Simulation summary

crystal  space group  measured  functional  result
La8Be7AlGe4Si4  P63mc, hexagonal  -  r2SCAN  density 5.27 g/cm³; energy above competing phases 1 meV/atom; cohesive energy 4.67 eV/atom; states at Fermi level 0.41 per eV per atom
Sc2SeS2  Fddd, orthorhombic  -  r2SCAN+rVV10  density 3.52 g/cm³; energy above competing phases 1 meV/atom; cohesive energy 5.59 eV/atom
MgGaAl2ZrN5  R3m, rhombohedral  -  r2SCAN  density 4.60 g/cm³; energy above competing phases 76 meV/atom; cohesive energy 5.49 eV/atom
Sr4SiSe2  P21/m, monoclinic  -  r2SCAN  density 3.93 g/cm³; energy above competing phases 66 meV/atom; cohesive energy 3.91 eV/atom; states at Fermi level 0.08 per eV per atom
lithium manganese copper phosphide Li3Mn4CuP4  P4/nmm, tetragonal  -  r2SCAN  density 3.73 g/cm³; energy above competing phases 8 meV/atom; cohesive energy 3.59 eV/atom
zirconium tin oxide ZrSn2O6  Pbcn, orthorhombic  -  r2SCAN  density 6.48 g/cm³; energy above competing phases 31 meV/atom; cohesive energy 5.71 eV/atom
MgC2  P42/mnm  density = 2.1 g/cm³ (tetragonal)  r2SCAN  density 2.10 g/cm³; energy above competing phases 310 meV/atom; cohesive energy 5.34 eV/atom
TiMo6Se6S2  R-3  -  r2SCAN  density 6.66 g/cm³; energy above competing phases 64 meV/atom; cohesive energy 4.68 eV/atom; states at Fermi level 0.29 per eV per atom